First-principles data

crystal & space group & method & remark & result \\
\hline
ordered InP0.2As0.8 & R3m & PBE & - & formation energy from the elements -0.23 eV/atom \\
hafnium monosilicide (HfSi) & Cmmm & PBE & without LO-TO splitting & highest-frequency Γ mode without LO–TO splitting 308 1/cm \\